First-principles data

When the aqueous species CeF2(H2O)7²⁺ (tricapped trigonal prismatic, singlet) is calculated with B3LYP-D4/C-PCM with no outer waters, the shortest bond length from Ce to F is 2.080 Å, the longest bond length from Ce to F is 2.085 Å, the shortest bond length from Ce to water is 2.512 Å and the longest bond length from Ce to water is 2.601 Å.